Calculated properties

a-Al2O3 with an OH site density of 7.2 sites/nm², reaction C5H7O2* + H* → Hacac at a full inhibitor layer of acetylacetone (enol) (bound by Hacac + OH* → C5H7O2* + H2O; 3.6 per nm²), 1.11 nm² supercell / transition-state theory on HSE06-D3(BJ)//r2SCAN+rVV10 (remark: r2SCAN+rVV10 missed its lab check on layers' densities and losses; one patch of a glass that a learned potential made; the slab has a lower form) / forward Arrhenius activation energy at 250 °C: 0.96 eV / base-10 logarithm of the forward rate constant in s⁻¹ at 250 °C: 4.0 / decadic logarithm of the reverse reaction rate constant, k in s⁻¹, at 250 °C: 7.4
a-HfO2 with an OH site density of 6.7 sites/nm², reaction C3H9OSi* + H* → C3H10OSi at a full inhibitor layer of (dimethylamino)trimethylsilane (bound by SiMe3(NMe2) + H* → SiC3H9* + C2H7N; 2.5 per nm²), 1.19 nm² supercell / transition-state theory on r2SCAN+rVV10 (remark: this method missed its lab check on layers' densities and losses; one patch of a glass that a learned potential made) / forward Arrhenius activation energy at 250 °C: 0.71 eV / log10 of the forward pre-exponential factor (in s⁻¹) at 250 °C: 12.4 / base-10 logarithm of the forward rate constant in s⁻¹ at 250 °C: 5.6 / Arrhenius activation energy for desorption of the gaseous product at 250 °C: 1.41 eV / log10 of the pre-exponential factor for product desorption in s⁻¹ at 250 °C: 18.4 / log10 k in s⁻¹ for the product desorption step at 250 °C: 4.9